When a dangling bond of Si3≡Si• type near the Si(001)/HfSiO4 interface (0.5 Å into the Si from interface 2, the lower (001) face of Si against HfSiO4, total charge +1, reaction: Si-H + H on an anion → bare Si + H2) is calculated with HSE06 (remark: one path at one site in one model; the H2 is bound to the site; this method missed its lab check), the transition-state energy ETS referenced to an isolated neutral DB, H2(g) and a hole at the silicon valence band edge is -0.14 eV and the relative energy of the final state (zero = isolated neutral dangling bond + H2 gas + hole at EV of Si) is -0.20 eV.